crystal; case; functional; smallest Ru-W spacing around the Ru solute [Å]; Bader charge of the Ru solute [e]; V_Voronoi of the Ru solute [Å^3]
Ru impurity at the Sigma 3 (111) symmetric tilt boundary about [1-10] in bcc W; most stable site, solute coverage of 1 atom per 0.70 nm²; DFT (r2SCAN); 2.46; -1.00; 15.5